Calculated properties

According to TPSS, rhombohedral PtB2SiO6 in R-3 has a calculated energy gap of 0.0 eV.
According to DFT (PBEsol), AuAg2Sn3 in P63/mmc has a V/N of 22 Å³ per atom.
According to MACE-MPA-0 (machine-learned potential), tetragonal Ti3AuIn2 in P4/mmm (on the lattice of Sc3AuIn2) has an elastic modulus C11 of 26.56 GPa, an elastic modulus C12 of 15.69 GPa, an elastic modulus C13 of 38.62 GPa, an elastic modulus C33 of 45.23 GPa and an elastic modulus C44 of 22.77 GPa.
At the DFT (PBEsol) level, La5LuAs6 in C2/m shows a V/N of 27 Å³ per atom.
At the DFT (PBEsol) level, monoclinic La4AgS7 in C2/m (+2.4% biaxial strain in the (010) plane, other dimensions held) shows a ΔE vs. the undeformed cell of 11.69 meV per atom and a mean in-plane stress (negative in compression) of 3.146 GPa.
At the vdW-DF-cx level, orthorhombic La2Ag3Ni in Pmm2 shows a DOS near EF (about ±0.2 eV) of 0.774 states/eV per atom.
According to MGGAC, triclinic C22H15F2O6P in P1 (remark: doubtful) has a conduction-band effective mass of 7.24 m_e.
At the WC level, tetragonal Zr5WZn2 in I4/mmm (-3% biaxial strain in the (110) plane) shows a DOS near EF (about ±0.2 eV) of 1.118 states/eV per atom.
At the r²SCAN+D3(BJ) level, trigonal InSiTe3 in P-31m (+1% biaxial strain in the (0001) plane) shows a V/N of 32 Å³ per atom.
At the hybrid DFT (HSE06) level, rhombohedral HfSeI2 in R3m shows a mass per unit volume of 5.656 g/cc, a mean nearest-neighbor separation of 2.737 Å, an a of 5.136 Å, a cell parameter along the c axis of 19.71 Å and a mean I-site bond distance (CN = 6) of 3.321 Å.
According to MACE-MPA-0+D3(BJ) (machine-learned potential), rhombohedral Sb2As2Se3Te3 in R3m has an elastic modulus C44 of 21.66 GPa and an isotropic Poisson ratio (VRH) of 0.275.
At the DFT (PBEsol) level, CsAgAu2Se2 in C2/m (-1.6% biaxial strain in the (001) plane) shows a V/N of 31 Å³ per atom.
At the DFT (r2SCAN) level, Ag2HgSnSTe3 in Cm (+1.6% biaxial strain in the (010) plane, other dimensions held) shows a ΔE vs. the undeformed cell of 4.264 meV per atom and a mean in-plane stress (negative in compression) of 1.332 GPa.
At the DFT (PBEsol) level, hexagonal La3CuHfSe7 in P63 (remark: doubtful: it relaxed to a cell whose proportions differ from the given one's by over 8%) shows a conduction-band effective mass of 1.06 m_e.
According to SCAN, a 2D sheet of InGa2TeSe2 (+3% uniaxial strain in its plane, at right angles to a shortest lattice vector) (remark: doubtful) has an ionisation energy of 5.4 eV.
According to rVV10, triclinic AsSBr in P-1 has a formation energy of -0.5 eV/atom.
At the hybrid DFT (HSE06) level, ZnCrO2 in Cmmm (remark: doubtful: the result may have an error that comes from the set-up or the analysis) shows a highest spin moment of any atom of 3.254 Bohr magnetons.
According to optB88-vdW, RuO4 in C2/c has a calculated energy gap of 2.3 eV.
According to SCAN, tetragonal Pb2SnSiSb4 in I-4 (remark: doubtful: it includes the strain energy of another functional's geometry) has a formation energy of 0.2 eV/atom.
According to DFT (PBEsol), Zr4LiC2Bi in P-6m2 has a DOS near EF (about ±0.2 eV) of 0.580 states/eV per atom.
At the DFT (PBEsol) level, NiGeO2 in P1 (at 6 GPa) shows a maximum distance from O to its first-shell neighbors of 2.168 Å and a ΔV/V of -11.03 %.
According to DFT (PBEsol), tetragonal Ni2BiCuIn8 in P422 has a softest optical mode frequency at q = 0 (negative if unstable) of -48.29 1/cm.
According to evGW@r²SCAN, wurtzite MgS in P63mc has a calculated lowest direct bandgap of 6.052 eV.
According to DFT-LDA, orthorhombic Pt3Ni2GeSi4 in Amm2 (remark: doubtful: it includes the strain energy of another functional's geometry) has a formation energy of -0.3 eV/atom.
According to r²SCAN+rVV10, cubic CaVO3 in Pm-3m (remark: doubtful: the smearing may have much effect on the result) has a magnetization M of 0.2 μB per atom.
According to rVV10, trigonal Ga7AlTe8 in P3m1 has a bulk modulus K of 26 GPa.
At the r²SCAN+D3(BJ) level, triclinic C6H4F8N2O6 in P-1 (-1.5% uniaxial strain along [100]) (remark: doubtful) shows an orientationally averaged effective hole mass (harmonic average) of 6.130 m_e.
According to revTPSS, tetragonal MgSc2Fe in P4/mmm (-2% biaxial strain in the (001) plane) (remark: doubtful) has a DOS near EF (about ±0.2 eV) of 0.424 states/eV per atom and a mean carrier speed at the Fermi energy of 3.423 10⁵ m/s.
At the LDA (VWN) level, monoclinic CoNiSi2 in P21 shows a DOS near EF (about ±0.2 eV) of 0.404 states/eV per atom.
At the DFT (r2SCAN) level, tetragonal LaFe12 in I4/mmm shows a formation energy of 0.1 eV/atom.
According to DFT (r2SCAN), Ba2AlNbO6 in Fm-3m has a shear modulus (VRH average) of 106.4 GPa, an E_VRH of 265.6 GPa, an elastic modulus C11 of 272.1 GPa, an elastic modulus C12 of 127.6 GPa and an elastic modulus C44 of 138.0 GPa.
At the hybrid DFT (HSE06) level, trigonal Ga3Al3P4N2 in P3m1 shows a calculated lowest direct bandgap of 0.634 eV, a shear modulus (VRH average) of 59.06 GPa, an E_VRH of 149.9 GPa, an elastic modulus C11 of 186.0 GPa, an elastic modulus C12 of 68.02 GPa and an elastic modulus C13 of 56.18 GPa.